Computed values

HISS + transition-state theory with r2SCAN prefactors run on O-site vacancy in 1:2 In:Zn amorphous oxide (cation atomic ratio), realization no. 1 of the 156-atom cell (remark: a learned potential made the glass; not checked against measurements) finished: log10 of the diffusivity's Arrhenius prefactor in cm²/s (charge +2, 100 to 400 °C) = -0.6
DD-PBE0 + transition-state theory with r2SCAN prefactors run on interstitial H in amorphous In-Ga-O with an In/Ga atomic ratio of 1/1, realization no. 3 of the 180-atom cell (remark: a learned potential made the glass; the activation energy is too high, to judge by measurements) finished: log10 of the diffusivity's Arrhenius prefactor in cm²/s (charge +1, 100 to 400 °C) = -0.7